Computed values

[DFT (PBEsol)] HfNb2Sn(100) surface (space group P2_1/m), 4.2 Å slab: surface energy = 2.0 J m-2
[hybrid DFT (HSE06)] In2Ga3Sb5 (space group I-4m2), (100) surface, 8.9 Å film: surface energy = 0.5 J m-2
[hybrid DFT (HSE06)] La5CoAu2(010) surface (space group Pbam), 12.4 Å slab (remark: doubtful: it includes the strain energy of another functional's geometry): surface energy = 0.7 J m-2
[PET-OMat-S (machine-learned potential)] Ti2Pd2GaBi(110) surface (space group I-42d), 4.3 Å slab: surface energy = 1.1 J m-2
[vdW-DF3-opt1] Sc5Ir4In (space group P4/mmm), (110) surface, 8.8 Å film: surface energy = 1.9 J m-2
[hybrid DFT (HSE06)] CrNi5Zn4 (space group P4/mmm), (110) surface, 7.3 Å film (remark: doubtful: it includes the strain energy of another functional's geometry): surface energy = 1.7 J m-2
[DFT (PBEsol)] MgCd2Se3 (space group P-3m1), (10-10) surface, 13.7 Å film: surface energy = 0.6 J m-2
[hybrid DFT (HSE06)] Pb3SnSe4(100) surface (space group I4/mmm), 12.1 Å slab (remark: doubtful: it includes the strain energy of another functional's geometry): surface energy = 0.1 J m-2